crystal & symmetry & functional & formation energy per atom [eV/atom] \\
\hline
SnRu6Zr3Ge2 & Immm, no. 71 & HSE06 hybrid DFT & -0.9 \\
AlIrZn2 & I-4m2 & PET-OMat-S (machine-learned potential) & -0.4 \\